Computed values

Within r²SCAN+rVV10, KCdZnCl5 (C2/c, No. 15) is found to have an average electron effective mass of 0.47 mₑ.
Ra(OH)2·H2O (P2_1/m, No. 11) was studied in r²SCAN, where its average electron effective mass equals 0.43 mₑ.